* LiPt (P-6m2), neutral Li vacancy, 36-atom cell: PBE mean outward shift of the defect site's first shell of neighbours -0.043 Å, largest shift of a host atom 0.095 Å
* galena (PbS) (Fm-3m), neutral S vacancy, 32-atom cell: PBE mean outward shift of the defect site's first shell of neighbours -0.054 Å, largest shift of a host atom 0.054 Å